Computed values

crystal  space group  case  functional  remark  average outward displacement of the defect's nearest neighbors [Å]  greatest distance moved by any host atom [Å]
V<sub>2</sub>FePt<sub>6</sub>  P-62m  neutral vanadium-on-platinum antisite defect (12-fold site), 27-atom supercell  DFT-PBEsol  not the ground state; doubtful  -0.029  0.083
Zr<sub>7</sub>In  Fm-3m  neutral zirconium vacancy (next to 2 In and 10 Zr), 32-atom supercell  DFT-r2SCAN  -  0.013  0.079
CaMg<sub>3</sub>O<sub>4</sub>  Pmmm  neutral oxygen vacancy (site 3 of 3), 32-atom supercell  DFT-HSE06  -  0.024  0.069
Ti<sub>4</sub>Pt<sub>4</sub>GeSi<sub>3</sub>  R3m  neutral silicon vacancy (site 1 of 3), 36-atom supercell  DFT-r2SCAN  -  0.080  0.086